Simulation summary

We ran PBEsol on HSE06 geometries on a Ge-vacancy complex (Vac_Si–Ge_Si) in Si (charge -1, spin 3/2, about C3v symmetry, nucleus: Si with 4 Si at 2.36 to 2.37 Å, 3.94 Å from the atom with the most spin, mean of 6 alike) (remark: the ground state is unsure) and found that its Voronoi spin population of the atom is 0.033 electrons.